compound  space group  method  remark  mixing energy relative to Rb3NbSe3Te and Cs3NbSe3Te in the R3m structure [meV/atom]
CsRb2NbSe3Te  #8  MACE-MPA-0 (machine-learned potential)  doubtful: the cell and its end members may not have kept one structure  -4.269